Q: What does PET-OMat-S (machine-learned potential) give for ordered Mg<sub>0.5</sub>Cd<sub>0.5</sub>S (P4/mmm, tetragonal)?
A: The maximum zone-centre vibrational frequency of the computational cell is 273.1 cm⁻¹ and the energy relative to the composition-weighted average of CdS and MgS in their Fm-3m forms is 27.36 meV/atom.

Q: What does DFT-LDA give for ordered In<sub>0.2</sub>Ga<sub>0.8</sub>P<sub>0.4</sub>Sb<sub>0.6</sub> (Imm2, orthorhombic)?
A: The maximum zone-centre vibrational frequency of the computational cell is 354.4 cm⁻¹ and the energy relative to the composition-weighted average of In<sub>5</sub>P<sub>2</sub>Sb<sub>3</sub> and Ga<sub>5</sub>P<sub>2</sub>Sb<sub>3</sub> in their Imm2 forms is 13.82 meV/atom.

Q: What does SevenNet-0 (machine-learned potential) give for KLaSiCO<sub>6</sub> (Pmn2<sub>1</sub>, orthorhombic)?
A: The maximum zone-centre vibrational frequency of the computational cell is 1511 cm⁻¹.

Q: What does DFT (PBE) give for Sr<sub>2</sub>SnTiO<sub>6</sub> (P4mm, tetragonal)?
A: The maximum zone-centre vibrational frequency of the computational cell is 763.6 cm⁻¹.

Task: estimate the MACE-MPA-0 (machine-learned potential) result for BaSrSb6 (P4/mmm).
Answer: maximum zone-centre vibrational frequency of the computational cell 112.9 cm⁻¹

Task: estimate the DFT (r2SCAN) result for silicon carbide (SiC) (P-6m2, hexagonal).
Answer: maximum zone-centre vibrational frequency of the computational cell 890.0 cm⁻¹

Task: estimate the PET-OMat-S (machine-learned potential) result for BaSrCoMnO<sub>5</sub> (Pmmm, orthorhombic).
Answer: maximum zone-centre vibrational frequency of the computational cell 570.4 cm⁻¹ and energy relative to the composition-weighted average of Sr<sub>2</sub>CoMnO<sub>5</sub> and Ba<sub>2</sub>CoMnO<sub>5</sub> in their P4/mmm forms 7.852 meV/atom

Task: estimate the PET-OMat-S (machine-learned potential) result for ordered Si<sub>0.5</sub>Sn<sub>0.25</sub>Ge<sub>0.25</sub> (P31m, trigonal).
Answer: maximum zone-centre vibrational frequency of the computational cell 432.2 cm⁻¹ and energy relative to the composition-weighted average of SiGe and SiSn in their P-6m2 forms 11.26 meV/atom

Task: estimate the DFT (r2SCAN) result for ordered AlP<sub>0.25</sub>Sb<sub>0.75</sub> (Pmm2, orthorhombic).
Answer: maximum zone-centre vibrational frequency of the computational cell 397.2 cm⁻¹

Task: estimate the PET-OMat-S (machine-learned potential) result for Na<sub>2</sub>LiS<sub>3</sub> (Amm2, orthorhombic).
Answer: maximum zone-centre vibrational frequency of the computational cell 483.3 cm⁻¹

Q: What does PET-OMAD-S (machine-learned potential) give for Cu<sub>3</sub>AgCl<sub>4</sub> (P-43m, cubic)?
A: The maximum zone-centre vibrational frequency of the computational cell is 242.8 cm⁻¹ and the energy relative to the composition-weighted average of CuCl and AgCl in their F-43m forms is 6.438 meV/atom.

Q: What does SevenNet-0 (machine-learned potential) give for Al3GaO6 (R3)?
A: The maximum zone-centre vibrational frequency of the computational cell is 699.4 cm⁻¹ and the energy relative to the composition-weighted average of Al<sub>2</sub>O<sub>3</sub> and Ga<sub>2</sub>O<sub>3</sub> in their R-3c forms is 1.264 meV/atom.

Task: estimate the PBE+D4 result for zinc-blende aluminum phosphide.
Answer: maximum zone-centre vibrational frequency of the computational cell 445.0 cm⁻¹

Q: What does SevenNet-l3i5 (machine-learned potential) give for Sc<sub>3</sub>AlIn<sub>2</sub>N<sub>6</sub> (Pmm2, orthorhombic)?
A: The maximum zone-centre vibrational frequency of the computational cell is 650.3 cm⁻¹.

Task: estimate the DFT (r2SCAN) result for Th<sub>2</sub>O<sub>2</sub>SeS (P4mm, tetragonal).
Answer: maximum zone-centre vibrational frequency of the computational cell 506.2 cm⁻¹ and energy relative to the composition-weighted average of ThOSe and ThOS in their P4/nmm forms 10.11 meV/atom

Q: What does DFT (r2SCAN) give for ordered Na<sub>0.5</sub>Li<sub>0.5</sub>Cl (P4/mmm, tetragonal) (remark: doubtful)?
A: The maximum zone-centre vibrational frequency of the computational cell is 407.0 cm⁻¹.

Task: estimate the DFT (PBE) result for TiGe<sub>2</sub>O<sub>6</sub> (C2, monoclinic).
Answer: maximum zone-centre vibrational frequency of the computational cell 903.5 cm⁻¹ and energy relative to the composition-weighted average of GeO<sub>2</sub> and TiO<sub>2</sub> in their P3221 forms -2.801 meV/atom

Q: What does MACE-MPA-0+D3(BJ) (machine-learned potential) give for ordered Ga<sub>0.5</sub>Al<sub>0.5</sub>As<sub>0.5</sub>P<sub>0.5</sub> (P3m1, trigonal)?
A: The maximum zone-centre vibrational frequency of the computational cell is 406.5 cm⁻¹.

Q: What does SevenNet-0+D3(BJ) (machine-learned potential) give for LaScBi₂Al₄O₁₂ (P4̄2m, No. 111)?
A: The maximum zone-centre vibrational frequency of the computational cell is 797.5 cm⁻¹.

Task: estimate the PET-MAD-S 1.6 (machine-learned potential) result for Si<sub>4</sub>GeC<sub>3</sub> (P-43m, cubic).
Answer: maximum zone-centre vibrational frequency of the computational cell 703.7 cm⁻¹ and energy relative to the composition-weighted average of SiC and SiGe in their F-43m forms 417.4 meV/atom

Task: estimate the MACE-MPA-0+D3(BJ) (machine-learned potential) result for SrPbTi<sub>2</sub>O<sub>6</sub> (I-42m, tetragonal).
Answer: maximum zone-centre vibrational frequency of the computational cell 795.9 cm⁻¹

Task: estimate the DFT (PBE) result for silver perrhenate scheelite.
Answer: maximum zone-centre vibrational frequency of the computational cell 929.1 cm⁻¹

Q: What does rev-vdW-DF2 give for NiPt<sub>3</sub>O<sub>8</sub> (P-3m1, trigonal)?
A: The maximum zone-centre vibrational frequency of the computational cell is 591.5 cm⁻¹, the energy relative to the composition-weighted average of NiO<sub>2</sub> and PtO<sub>2</sub> in their P-3m1 forms is 15.59 meV/atom and the harmonic mean of the directional hole effective masses is 2.424 m0.

Q: What does rigid-ion Morse (force field) give for ordered Ge<sub>0.5</sub>Sn<sub>0.5</sub>TiO<sub>4</sub> (R3m, rhombohedral)?
A: The maximum zone-centre vibrational frequency of the computational cell is 1013 cm⁻¹.